First-principles data

HSE predicts that Mg2Al4Ti2SO11 (P1) (closely spaced dopants) has a lattice parameter along the a axis of 7.188 angstrom, a b-axis lattice constant of 7.514 angstrom, a c of 7.428 angstrom and a d_min(S–S) of 2.845 angstrom.